| formula | symmetry | case | theory | remark | result |
|---|---|---|---|---|---|
| a free-standing (100) film of 8 cation layers cut from tetragonal (P42/nmc) HfO2 | - | indexed on a 3.6 × 3.6 × 5.2 Å cell, with 5 H2O taken up on each face per 37 Å² cell | PBEsol on r²SCAN+rVV10 geometries | not checked against measurements | relative energy of the parent bulk polymorph, referenced to bulk monoclinic P21/c 134.8 meV per cation |
| HfO$_2$:Dy (6.25 cat%) in the monoclinic P21/c phase with compensating V_O on 1.56% of sites | - | fully relaxed Hf$_{30}$Dy$_2$O$_{63}$ supercell, one special quasi-random structure | HSE06 | not checked against measurements; 4f levels left out | calculated energy band gap (counting any defect levels) 5.5 eV |
| Mg and Ta co-doped wurtzite AlN (16.7% and 8.33% of cation sites, respectively) | - | σ = 0, monodomain, single SQS configuration, Al$_{36}$Mg$_8$Ta$_4$N$_{48}$ | HSE06 | the same calculation in r2SCAN+rVV10 missed its lab check | piezoelectric charge coefficient (d33) 9.1 pm/V; piezoelectric charge coefficient (d31) -3.4 pm/V; piezoelectric charge coefficient (d15) -2.6 pm/V; d33,f piezo coefficient of a clamped thin film (c-axis direction) 6.42 pm/V |
| dried non-crystalline SiO$_2$ with strained, surface-exposed Si and free OH at an areal density of 1.4 nm⁻² | - | C atom (in C4H10Ga; bonded to 3 H and C; one of 2 alike) of reacted GaEt3 (split into C4H10Ga (on O) and C2H5 (on Si)), adsorbed at an areal density of 0.69/nm² | PBEsol ΔSCF on r²SCAN+rVV10 geometries | its lab check passed, but had no case like this; one small patch, and a learned potential made the glass; the surface is metastable, as it has a lower form; other products may be lower | BE(C 1s) relative to E$_{vac}$ of the surface prior to adsorption (single-line experimental calibration) 290.24 eV |
| Cu(111) (clean surface) | - | inhibitor layer of 1,2,4-triazole (bound by triazole → C2H2N3* + ½ H2), 1.48 nm² supercell | r²SCAN+rVV10 | this method missed its lab check on layers' densities and losses | areal density at saturation (limit: no sites left, or further molecules bound more than 0.5 eV less strongly than the first) 5.4 molecules per nm² |
| pristine NiSi(010) in the Pnma setting with b as the smallest lattice parameter | - | F atom (bonded to Si of the surface; one of 2 alike) of reacted F2 (split into 2 × F (on Si)), adsorbed at an areal density of 0.89/nm² | r²SCAN ΔSCF on r²SCAN+rVV10 geometries | not checked against measurements; the thin slab distorts; the surface is metastable, as it has a lower form; other products may be lower | F 1s XPS chemical shift referenced to F bonded to F in gas-phase F$_2$, with the work function of the surface without adsorbate added -7.04 eV; ΔBE_initial(F 1s) vs F bonded to F in gas-phase F$_2$ (adsorbate-free surface WF added) -3.22 eV; final-state relaxation contribution to the F 1s chemical shift referenced to F bonded to F in the free F$_2$ molecule with the pre-adsorption surface work function added -3.82 eV |
| the reaction Ni(CH3CH(CH2)NCHCHNCH(CH3)CH3)(iPr-dad)* → Ni(iPr-dad)* + CH3CH(CH2)NCHCHNCH(CH3)CH3* on Ni-terminated δ-Ni2Si(100) (axes b < a < c) | - | iPr-dad: 1,4-diisopropyl-1,4-diazabutadiene | RPBE//rev-vdW-DF2 | the barrier may be too low, as DFT didn't follow the whole path | transition-state energy relative to the adsorbed reactant 0.10 eV |
| IrO2 | P42/mnm | r2SCAN structure | HSE06 + Boltzmann transport with a constant mean free path | the same calculation in r2SCAN missed its lab check | apparent carrier concentration from the magnitude of the mean Hall coefficient at 295 K 7.13 ×10²² cm⁻³; Hall mobility at 295 K normalized to a 1 nm mean free path 0.720 cm²/Vs |
| Ru | P63/mmc | in compression along [2-1-10], other stresses relaxed | RPBE | past the first instability in r2SCAN | σ$_{true}$ (compression positive) at compressive strain ε = 14% 104.7 GPa; σ$_{true}$ (compression positive) at compressive strain ε = 15.3% 110.7 GPa; σ$_{true}$ (compression positive) at compressive strain ε = 16% 109.7 GPa; σ$_{true}$ (compression positive) at compressive strain ε = 16.5% 106.0 GPa; σ$_{true}$ (compression positive) at compressive strain ε = 17% 101.6 GPa; σ$_{true}$ (compression positive) at compressive strain ε = 18% 101.9 GPa |
| rutile phase of TiO$_2$ | - | (100) film strained 25% of the way to the lattice of WO2, space group Pnnm | r²SCAN+rVV10 | not checked against measurements | fractional contribution of oxygen to the valence band edge 0.95; fractional contribution of titanium to the valence band edge 0.05; fractional contribution of titanium to the conduction band edge 0.96 |
| Si(001)-2×1 with all other surface sites capped by H | - | band of the twist of SiH2 bonded to Cl and Ge (one mode per cell) at the reacting site after the step SiH2Cl2(g) → SiH2Cl* + Cl* (at neighbouring atoms of two dimers in one row (bare Ge and bare Ge)), cell area 2.4 nm² | PBEsol | the product may have lower forms | harmonic vibrational wavenumber ν̃ 664 cm^-1 |
| alpha-CaF$_2$ | - | F monovacancy ($\mathrm{V_{F}}$), charge +1, atom: F with 4 Ca at 2.30 to 2.50 Å, 2.5 Å from the defect | HSE06 ΔSCF on r²SCAN geometries | such values missed their lab check, which had only other elements | F 1s binding energy shift with respect to the pristine bulk 0.69 eV |
| bare Mo(110) slab | - | C atom (in C2H4; bonded to 2 H and C, and to 3 Mo of the surface) of the adsorbed product of the step Et* → CH2=CH2* + H* (earlier: Et is adsorbed alone), adsorbed at an areal density of 0.89/nm² | PBEsol ΔSCF on r²SCAN+rVV10 geometries | the product may have lower forms | C 1s BE (vs. E$_F$, one-point calibration to experiment) 284.50 eV |
| Si(CH$_3$)$_3$–OH + F⁻(aq) (Si–O cleavage, low-k OSG cluster model) | - | explicit solvation by 3 further H2O, 1 mol dm⁻³ etchant, by an associative mechanism | DLPNO-CCSD(T)/CBS//B3LYP-D4 plus ωB97M-V/SMD solvation | this method missed its lab check; the change with temperature is unreliable | log10 of the reaction rate per bond in 1/s from the Eyring equation at 80 °C with 1 M etchant -3.7 |
| interstitial H near the interface of Si3N4 on the polar faces of Al0.25Ga0.75N | - | 5.0 Å into the amorphous Si3N4 from interface 1, the metal face, (0001), of Al0.25Ga0.75N against Si3N4, bonded to 1 N at charge +1, bonded to 1 Si at charge -1, Fermi level at the VBM of Al0.25Ga0.75N, against H2 molecules | r2SCAN | one site in one model; its depth differs with its charge; not checked against measurements | formation energy (q = +1) -2.21 eV |
| monoclinic ZrO2 | P21/c | Co on Zr's site, net spin 5 μB at charge 0 and 4 μB at charge -1 | HSE06 | such values missed their lab check | effective phonon energy ħΩ in charge state 0, along the 0/-1 configuration coordinate 31 meV; relaxation energy in charge state -1, from the equilibrium geometry of charge state 0 1.31 eV; Huang–Rhys factor in charge state -1, starting from the geometry of charge state 0 34; effective phonon energy ħΩ in charge state -1, along the 0/-1 configuration coordinate 34 meV; full width at half maximum of the emission band at 0 K for electron capture at charge 0 0.55 eV |